When a Zn atom (bonded to 2 O; to 3 O without the defect; 1.61 Å from the defect) at an O vacancy (charge 0; the missing O was bonded to 2 In and 1 Zn; nearest metals Zn at 1.6 Å, In at 1.9 Å, In at 2.5 Å, Ga at 3.0 Å and Ga at 3.5 Å) in low-density a-InGaZnO4 (ρ = 4.75 g/cm³) is calculated with LAK on r²SCAN geometries (remark: such values missed their lab check; a learned potential made the glass), the zinc-67 quadrupolar coupling C_Q is 45.6 MHz.